DFT results

compound	symmetry	case	experiment	method	remark	net magnetic moment μ [μB per atom]
Sc6Ru4FeCo	P4/mmm	1 + 1 superlattice	-	DFT-PBEsol	-	0.1
ordered CoNiSn0.5Si0.5	Pmc21, orthorhombic	1 + 1 superlattice	-	DFT-PBEsol	-	0.0
half-Heusler TmPdSb	-	-	-	PBEsol+U	doubtful: the run may have ended in a false, metastable or unconverged electronic or spin state	0.5
TaCo2	Fd-3m	-	-	DFT-r2SCAN	-	1.0
MnCoFe6Pd2Ni2	Pm, monoclinic	1 + 1 superlattice	-	DFT-r2SCAN	-	2.0
Sr2FeCuO4	Amm2, orthorhombic	1 + 1 superlattice	-	DFT-HSE06	-	0.6
Pt2Pd2Fe3Co3	Pmm2	1 + 1 superlattice	-	DFT-r2SCAN	-	1.6
FeNiCo6Al4	Pmmm, orthorhombic	1 + 1 superlattice	-	DFT (LDA)	-	0.6
Zr3Ti3CN2	P-31m, trigonal	2 + 2 superlattice	-	HLE17	-	0.2
CoCu2	Cmcm	-	-	optB88-vdW	-	0.5
hcp Ni	P63/mmc, hexagonal	-	Ni (fcc, Fm-3m): saturation moment per atom = 0.6 μB	vdW-DF	-	0.6
FePtCo2Mn4Pd4	P1, triclinic	2 + 2 superlattice	-	DFT-r2SCAN	not the ground state	2.1